DFT results

Compound, Space group, Theory, Remark, E_form [eV per atom]
Cu3Rh2Pt, P3m1, MS2, -, 0.04
WIr5, Cmmm, PBEsol, -, -0.22
Zn2PbSiSbP3, P1, LDA, doubtful: it includes the strain energy of another functional's geometry, 0.02
Au2In5Sn3, P1, r²SCAN+SOC, doubtful: it includes the strain energy of another functional's geometry, -0.11
HfZr4WN6, P3m1, HSE06, doubtful: it includes the strain energy of another functional's geometry, -1.44
CaMg2Cu2, I4/mmm, MS2, doubtful: it includes the strain energy of another functional's geometry, -0.03
Na3ScCl6, R-3, LDA, -, -2.16
CsKPdH2, I4mm, MS2, doubtful: it includes the strain energy of another functional's geometry, -0.20